DFT results

At the LDA level, Ga2Al2N3As (Cm) (+1% biaxial strain in the (010) plane) shows a density of states within about 0.2 eV of the Fermi level of 0.066 states/eV per atom, an energy relative to the unstrained cell of 1.907 meV/atom and a mean in-plane stress, positive in tension of 2.368 GPa.
At the LDA level, BaCuFeO<sub>5</sub>Y (P4mm) (under uniaxial strain of +3% in the [001] direction) (remark: doubtful) shows a density of states within about 0.2 eV of the Fermi level of 0.369 states/eV per atom.
At the PBEsol level, HfO<sub>6</sub>RuSr<sub>2</sub> (I4/m) shows a density of states within about 0.2 eV of the Fermi level of 0.269 states/eV per atom, a spin polarisation near the Fermi level of -92.29 % and a largest spin moment on one atom of 1.381 μB.
According to PBE, CdHgO2 (P4/mmm) (+1.6% biaxial strain in the (001) plane) has a density of states within about 0.2 eV of the Fermi level of 0.148 states/eV per atom, an energy relative to the unstrained cell of 1.878 meV/atom, a mean in-plane stress, positive in tension of 1.476 GPa and a mean Fermi velocity of 3.701 10⁵ m/s.